Computed values

Crystal; Symmetry; Theory; Remark; Bulk modulus [GPa]; lab value
GeSi13; R3m; PET-OMat-S (machine-learned potential); -; 85; -
YPtSb; F-43m; DFT (LDA); -; 117; -
HfMoC2; P4/mmm; DFT (PBEsol); -; 302; -
NiCo3; Pm-3m; DFT (PBEsol); doubtful; 237; -
Mn6AgAlC2; P4/mmm; PET-OMat-S (machine-learned potential); -; 140; -
PbSi2C3; P3m1; MACE-MPA-0 (machine-learned potential); -; 193; -
6H-SiC; P6_3mc; PET-OMat-S (machine-learned potential); -; 212; bulk modulus 222 GPa (6H, ceramic, representative of fully dense polycrystal)
Mn2CoNi5; Pmmm; MEAM (force field); -; 179; -
Cd4SSeTe2; P2/m; PET-MAD-S 1.6 (machine-learned potential); -; 59; -
NbTe4; P4/mcc; PET-OMat-S (machine-learned potential); -; 25; -
PtSSe; P2_1/m; PBE+D3(BJ); -; 64; -
In2GaP2Sb; P3m1; DFT (r2SCAN); -; 63; -